Compound & System & Method & Result \\
\hline
Ti₅Si₃(0001) slab with one Ag atom substituted at the Si site 5.1 Å below its Si/Ti-terminated surface & - & rev-vdW-DF2 & vertical position of Ag above the clean surface's outermost atoms -5.08 Å; off-site relaxation distance of silver 0.06 Å; r(Ag–nearest Ti) 2.64 Å; r(Ag–nearest Si) 2.91 Å; q_Bader(Ag) -1.47 e; greatest distance moved by a host atom 0.13 Å \\
Ag_Si defect 4.6 Å beneath the Si/Ti-terminated (131) surface of C54 TiSi₂ & axes a < b < c & rev-vdW-DF2 & vertical position of Ag above the clean surface's outermost atoms -4.51 Å; off-site relaxation distance of silver 0.08 Å; r(Ag–nearest Si) 2.59 Å; r(Ag–nearest Ti) 2.65 Å; q_Bader(Ag) -0.62 e; greatest distance moved by a host atom 0.18 Å \\